Computed values

| Formula | Symmetry | Theory | Calculated electronic band gap [eV] |
|---|---|---|---|
| tetragonal AgCuAl2Se4 | No. 121 | HSE06 hybrid DFT | 1.75 |
| monoclinic Ca2In4Bi3 | No. 12 | r²SCAN+rVV10 | 0.00 |
| monoclinic Tl5PaS6 | No. 12 | r²SCAN+rVV10 | 0.00 |
| tetragonal Pd5HgS | No. 123 | HSE06 hybrid DFT | 0.00 |